Simulation summary

DFT (r2SCAN) run on Lu3Os (space group Pnma) finished: mean Bader charge (Lu) = 1.04 e, mean Bader charge (Os) = -3.13 e
r²SCAN+rVV10 run on TlZnSbCl6 (space group P312) finished: mean Bader basin volume (Tl) = 32.8 Å³, mean Bader basin volume (Zn) = 10.4 Å³, mean Bader basin volume (Sb) = 18.8 Å³, mean Bader basin volume (Cl) = 31.9 Å³
DFT (r2SCAN) run on tetragonal AmCmV2O8 (space group I-4m2) finished: net moment = 0.00 μB per formula unit
DFT (r2SCAN) run on tetragonal GaCu2Pt5Y2 (space group P4/mbm) finished: states at Fermi level with spin-orbit coupling = 0.25 per eV per atom
DFT (r2SCAN) run on orthorhombic PdTiSi (space group Pnma) finished: colour CIELAB (L*) = 78, colour CIELAB (a*) = 1, colour CIELAB (b*) = 1, colour CIELAB (C*) = 2
DFT (r2SCAN) run on tetragonal MnMo3V4 (space group P4/mmm) finished: nearest neighbours (V–Mn) = 2.62 Å, nearest neighbours (V–Mo) = 2.63 Å
DFT (r2SCAN) run on tetragonal ZnCdBa2As2F2 (space group P-4m2) finished: energy above hull = 18 meV/atom, cohesive energy = 3.85 eV/atom, density = 5.90 g/cm³
DFT (r2SCAN) run on orthorhombic Al4Zn2La (space group Cmmm) finished: electrons per atom (filled shells, Al 3p) = 2.3, band centre from the Fermi level (filled shells, Al 3p) = -3.93 eV
DFT (r2SCAN) run on Rh2Pt5Cu2 (space group C2/m) finished: formation energy = -0.05 eV per atom
r²SCAN+U run on triclinic MnInB2O6 (space group P-1) finished: mean Bader charge (Mn) = 1.92 e, mean Bader charge (In) = 2.06 e, mean Bader charge (B) = 2.42 e, mean Bader charge (O) = -1.47 e
DFT (r2SCAN) run on tetragonal ScGe2 (space group I41/amd) finished: formation energy = -0.57 eV per atom
DFT (r2SCAN) run on monoclinic Ga2PdY2 (space group C2/m) finished: colour CIELAB (L*) = 76, colour CIELAB (a*) = 1, colour CIELAB (b*) = 12, colour CIELAB (C*) = 12